monoclinic Bi2Si2O7 [C2/m] was studied in optB88-vdW, where its mean electron mass equals 0.70 m_e. Within HSE06, orthorhombic B4PAs2Sb [Pmm2] is found to have a mean electron mass of 0.29 m_e. Within r2SCAN, rhombohedral Zn5Mg2S7 [R3m] is found to have a mean electron mass of 0.22 m_e. trigonal TlLiS [P3m1] was studied in PBEsol, where its mean electron mass equals 0.45 m_e. rhombohedral IrSm6O12 [R-3] was studied in r2SCAN (remark: doubtful: the cell isn't fully relaxed), where its mean electron mass equals 2.86 m_e. Cd2In3GaO8 [R-3m] was studied in r2SCAN, where its mean electron mass equals 0.20 m_e. rhombohedral TiSi3C4 [R3m] was studied in SCAN+rVV10, where its mean electron mass equals 0.87 m_e. Within OFR2, monoclinic KCsSb2O4 [C2] (remark: doubtful: it relaxed to a cell whose proportions differ from the given one's by over 8%) is found to have a mean electron mass of 0.89 m_e.